With r2SCAN+rVV10, we obtain for a surface Zn atom (bonded to 3 O, and to F of the adsorbate; 1.5 Å below the adsorbate-free surface's top heavy atom) beside the adsorbed product of the step O-H* + WF6 → O-WF5* + HF on (0001) face of wurtzite-structure ZnO after hydroxylation, carrying 5.6 OH bridges per nm² (θ = 0.92 nm⁻²) (remark: the slab has an unscreened polarization field; the product may have lower forms) a shortest bond length Zn-O of 1.91 Å, a longest bond length Zn-O of 1.96 Å and a bond length Zn-F (to the adsorbate) of 1.99 Å.
With r2SCAN+rVV10, we obtain for a surface Zn atom (bonded to 5 O; 1.3 Å below the adsorbate-free surface's top heavy atom) beside the adsorbed product of the step O-H* + O-GaMe2* → (O)2GaMe* + CH4 (earlier: GaMe3 binds at O-H and loses Me as CH4) on amorphous InGaZnO4 with 6.9 OH per nm² (coverage 0.86 per nm²) (remark: one small patch, and a learned potential made the glass; the surface is metastable, as it has a lower form; the product may have lower forms) a shortest bond length Zn-O of 1.93 Å and a longest bond length Zn-O of 2.25 Å.